- Zr8Zn2CdInC4 in Imm2: DFT-r2SCAN average distance between Cd and its 12 nearest neighbours 3.263 Å